Calculated properties

We ran r²SCAN+rVV10 on H2O2 adsorbed on bare MgO(100) (coverage 0.71 per nm², intact) and found that its shortest adsorbate–surface O–Mg distance is 2.35 Å, its shortest H-bond length, O-H···O, measured from the adsorbate's H to the acceptor O is 1.57 Å, its largest change in d(O–H) from the free to the adsorbed molecule is 0.054 Å and its largest O-O bond length change, adsorbed minus free molecule is 0.016 Å.